Calculated properties

HSE06 gives BaHgIn (space group P6₃/mmc, No. 194) (remark: doubtful) a mean density of states in a window of roughly ±0.2 eV centred on E_F of 0.521 states/eV per atom.
LDA predicts that Ca₈Co (space group Fm3̄m, No. 225) (under uniaxial strain of -0.75% in the [110] direction) (remark: doubtful) has a mean density of states in a window of roughly ±0.2 eV centred on E_F of 0.806 states/eV per atom.
r2SCAN gives V (space group Pm-3n) a mean density of states in a window of roughly ±0.2 eV centred on E_F of 1.146 states/eV per atom, a VRH shear modulus G of 42.53 GPa, a Hill-averaged Young's modulus of 119.0 GPa, a C11 of 251.9 GPa, a C12 of 166.9 GPa and a C44 of 42.56 GPa. In the lab, V (A2, Im-3m) shows a shear modulus of 46.7 GPa. In the lab, V (Im-3m) shows a Young's modulus of 127 GPa.
r2SCAN gives Ta₃Zn (space group Pm3̄n, No. 223) (lattice parameters set to Ta₃Au values) (remark: doubtful) a mean density of states in a window of roughly ±0.2 eV centred on E_F of 1.277 states/eV per atom.
r2SCAN gives Ag2SnSbSe4 (space group P2/m) a mean density of states in a window of roughly ±0.2 eV centred on E_F of 0.210 states/eV per atom.
r2SCAN predicts that VPd₂ (space group Immm, No. 71) (-1% (010) biaxial strain) has a mean density of states in a window of roughly ±0.2 eV centred on E_F of 0.783 states/eV per atom, an average band velocity magnitude at E_F of 4.315 10⁵ m/s, an E(ε) − E(0) of 1.479 meV atom⁻¹ and an average in-plane normal stress (+ tensile, − compressive) of -1.893 GPa.
AM05 predicts that Ta₂W₃ (space group R3̄m, No. 166) has a mean density of states in a window of roughly ±0.2 eV centred on E_F of 0.493 states/eV per atom.
r2SCAN gives SrAl6 (space group P4/mmm) a mean density of states in a window of roughly ±0.2 eV centred on E_F of 0.305 states/eV per atom.